Calculated properties

Crystal, Case, Functional, Remark, Result
a-InGaZnO (In:Ga:Zn = 10:1:1), "O atom (neighbours In at 2.12 Å (which has 6 O), In at 2.15 Å (5 O), In at 2.20 Å (6 O), In at 2.27 Å (5 O)), quenched structure 7, no defects", r²SCAN ΔSCF, not checked against measurements; a learned potential made the glass, O 1s XPS binding energy shift vs. the mean over O atoms in the defect-free film -0.09 eV
amorphous In-Zn oxide (In:Zn = 1:3), "O atom (bonded to 1 In and 3 Zn; 3.43 Å from the defect) at an O vacancy (charge +2; the missing O was bonded to 4 Zn; nearest metals Zn at 1.8 Å, Zn at 1.9 Å, Zn at 2.0 Å, Zn at 2.1 Å and Zn at 3.0 Å)", r²SCAN, "such values missed their lab check; a learned potential made the glass; the sign means little, as η is near 1", ¹⁷O C_Q -2.28 MHz; EFG tensor asymmetry 0.99
bare (110) surface of RuO₂, "ordered monolayer of the sulfonic acid C8H18O3S (R-SO3H → RSO3* + H*, R = octyl, H* on a surface anion)", r²SCAN+rVV10 on rev-vdW-DF2 geometries, "not checked against measurements; r2SCAN+rVV10's magnetism here may be an artefact; a small difference, which magnifies errors; at one density or more, without spin, though the layer may be magnetic", "incremental reaction energy per added molecule (2.55 → 3.40 nm⁻², negative if exothermic) -1.7 eV"
"(0001) face of wurtzite-structure ZnO after hydroxylation, carrying 5.6 OH bridges per nm²", "surface O atom (bonded to H and Zn, and to Si of the adsorbate; donating an H bond to O; 0.7 Å above the adsorbate-free surface's top heavy atom) beside intact adsorbed SiH4, at a coverage of 0.92/nm²", r²SCAN+rVV10, "the slab has an unscreened polarization field; at best metastable, as a reacted form is lower; a bond of the surface opens", bonded O–H distance 1.03 Å; bonded O–Zn distance 2.04 Å; bond length between surface O and adsorbate Si 1.69 Å; H-bond distance between its own H and the accepting O atom 1.52 Å